DFT results

| crystal | symmetry | system | method | remark | result |
|---|---|---|---|---|---|
| FePtNiSi3 | Pmm2 | - | PET-OMat-S (machine-learned potential) | - | G_VRH 17.93 GPa; polycrystalline Young's modulus (Hill) 51.95 GPa; Poisson's ratio from the Hill-averaged bulk and shear moduli 0.449; vL (polycrystal) 4.963 km/s; speed of sound (shear waves, polycrystal) 1.509 km/s; elastic Debye temperature θD 213.2 K |
| Co4PdPt3 | P4mm | - | PET-OMat-S (machine-learned potential) | - | bulk modulus 174 GPa |
| Pb4MgSSe4 | I4/m | +1% (001) biaxial strain, out-of-plane dimension fixed | DFT (LDA) | doubtful: the k-points may have missed a band edge, or a crossing of bands | computed Eg (direct) 0.938 eV |
| Al2PbCaO5 | Cm | - | PBEsol+D3 | - | orientationally averaged effective hole mass (harmonic average) 1.472 m_e |